Compound; System; Method; Result
polar orthorhombic (Pca21) ZrO2 with Y on 6.25% of the cation sites and compensating vacancies on 1.56% of the O sites; (111) film at -3% biaxial strain, one quasi-random Zr30Y2O63 cell; r2SCAN+rVV10; "average Z*_Born(Y) 4.00 e; average Z*_Born(Zr) 5.34 e; average Z*_Born(O) -2.67 e"
P21/c ZrO2 with 12.5% Y on the cation sublattice, 3.12% compensating vacancies on the O sublattice and sequential dopant filling of adjacent (010) cation planes (indexed in the polar cell); stress-free, Zr28Y4O62 cell; r2SCAN+rVV10; "average Z*_Born(Y) 3.92 e; average Z*_Born(Zr) 5.22 e; average Z*_Born(O) -2.61 e"
polar orthorhombic (Pca21) Hf0.5Zr0.5O2 with Y on 12.5% of the cation sites and compensating vacancies on 3.12% of the O sites; (001) film at +2% biaxial strain, one quasi-random Hf14Zr14Y4O62 cell; r2SCAN+rVV10; "average Z*_Born(Y) 3.94 e; average Z*_Born(Hf) 5.15 e; average Z*_Born(Zr) 5.26 e; average Z*_Born(O) -2.60 e"
Y-Ta co-doped m-ZrO2 (P21/c), 6.25 cat% Y and 6.25 cat% Ta; clamped to the polar phase's (001) plane at -2% biaxial strain, in its own lowest orientation, one quasi-random Zr28Y2Ta2O64 cell; r2SCAN+rVV10; "average Z*_Born(Y) 4.01 e; average Z*_Born(Zr) 5.32 e; average Z*_Born(Ta) 6.33 e; average Z*_Born(O) -2.65 e"